Computed values

- Sr$_{2}$Au$_{6}$Al (No. 225): r²SCAN wavelength (dip in reflectance) 690 nm, reflectance (dip in reflectance) 64 %
- ordered W$_{0.5}$Mo$_{0.5}$SeS (No. 164): r²SCAN+rVV10 electrons per atom (filled shells, W 5d) 4.9, band centre from the valence band top (filled shells, W 5d) -3.99 eV, electrons per atom (filled shells, Mo 4d) 5.3, band centre from the valence band top (filled shells, Mo 4d) -2.95 eV, electrons per atom (filled shells, Se 4p) 4.2, band centre from the valence band top (filled shells, Se 4p) -3.48 eV
- URu2Al10 (Cmcm): r²SCAN states at Fermi level with spin-orbit coupling 0.38 per eV per atom
- SrRuPF (No. 129): r²SCAN unscreened plasma energy of free electrons 2.60 eV, least unscreened plasma energy over polarisations 0.12 eV, lowest plasmon 4.41 eV, width of clear window above plasmon 0.00 eV, sunlight absorbed by an opaque piece 65 %, daylight through a 10 nm film 32 %
- Cu2MgSiSeS3 (Cm): r²SCAN band centre from the valence band top (filled shells, S 3p) -4.19 eV
- SrAu$_{9}$Al$_{2}$ (No. 141): r²SCAN states at the Fermi level 0.33 per eV per atom
- HfCoSi$_{3}$ (No. 65): r²SCAN colour CIELAB (L*) 75, colour CIELAB (a*) 0.00, colour CIELAB (b*) 1, colour CIELAB (C*) 1
- CuHgZnF$_{6}$ (No. 15): r²SCAN+U electrons per atom (filled shells, F 2p) 5.7, band centre from the valence band top (filled shells, F 2p) -3.14 eV